Calculations on SrAg4P2 [R-3m] with HISS yield a volume per atom of 19.9 Å3/atom.